Within DFT-HSE06, RbYTlInI6 [R3] is found to have an enthalpy of mixing ΔH_mix from the R3 end members RbYIn2I6 and RbYTl2I6 of -0.165 meV atom⁻¹.